Compound & Space group & Functional & Formation energy [eV/atom] \\
\hline
rhombohedral LiBaSrO6I & R3 & DFT (PBEsol) & -1.96 \\